First-principles data

## ZnRuAs in P4/nmm
DFT-LDA results
formation energy: -0.20 eV per atom

## Al$_2$As$_2$BP in P3m1, No. 156, pressure: 3 GPa
GGA-PBEsol results
lowest optical phonon at the zone centre (negative if imaginary): 55.59 cm⁻¹
mean lattice thermal conductivity at 300 K: 16.02 W/(m K)
lattice thermal conductivity across the c axis at 300 K: 16.75 W/(m K)
lattice thermal conductivity along the c axis at 300 K: 14.57 W/(m K)
mean lattice thermal conductivity at 300 K with a single isotope of each element: 16.05 W/(m K)

## barium zincate in P3$_1$21, No. 152, uniaxially strained by -1.2% along [0001]
EV93 results
mean electronic relative permittivity: 3.970
long-wavelength refractive index (mean over directions): 1.992
birefringence (extraordinary less ordinary index): 0.005

## ordered In$_{0.5}$Ga$_{0.5}$As$_{0.25}$Sb$_{0.25}$P$_{0.5}$ in Pm, No. 6
PET-OMat-S (machine-learned potential) results
longitudinal speed of sound in a polycrystal: 4.417 km/s
transverse speed of sound in a polycrystal: 2.515 km/s
elastic Debye temperature: 279.2 K

## AuLa$_2$LiO$_2$Se$_2$ in P$\bar{4}$m2, No. 115, +2.4% (001) biaxial strain
TM results
energy relative to the unstrained cell: 8.147 meV/atom
mean in-plane stress, positive in tension: 2.854 GPa

## C$_3$Mo$_2$Ta in P$\bar{6}$m2, No. 187
r2SCAN meta-GGA results
formation energy: -0.24 eV per atom

## MgTiSiO5 in Cc
optB88-vdW results
theoretical band gap: 3.00 eV

## Mo$_2$NiPt in Pmm2, No. 25
HSE06 hybrid DFT results
density of states within about 0.2 eV of the Fermi level: 0.514 states/eV per atom
mean Fermi velocity: 4.886 10⁵ m/s
shear modulus (Hill average): 123.5 GPa
Young's modulus (Hill average): 323.9 GPa
Poisson's ratio (Hill average): 0.311
longitudinal speed of sound in a polycrystal: 5.826 km/s

## HfRuI2Br4 in C2/m
TM results
remark: doubtful: it includes the strain energy of another functional's geometry
formation energy: -1.07 eV per atom

## SrCu$_{2}$GeSi in No. 107
PET-OMat-S (machine-learned potential) results
volume: 18.1 Å³ per atom

## InS$_6$Sb$_2$Sc in R3m, No. 160, +1.5% (0001) biaxial strain
r2SCAN+rVV10 results
energy relative to the unstrained cell: 4.186 meV/atom
mean in-plane stress, positive in tension: 1.899 GPa

## antiperovskite InNSc$_3$ in Pm$\bar{3}$m, No. 221, uniaxial strain ∥ [110]: -3.6%, transverse dimensions constant
r2SCAN+SOC results
density of states within about 0.2 eV of the Fermi level: 0.452 states/eV per atom
energy relative to the unstrained cell: 17.96 meV/atom
uniaxial stress, positive in tension: -9.480 GPa